First-principles data

formula; case; theory; remark; Bader charge of La [e]; net spin moment [μB]
an extra La atom in amorphous Al2SiO5; charge +3, mean over cells' lowest sites; r2SCAN; a learned potential made the glass; 2.25; 0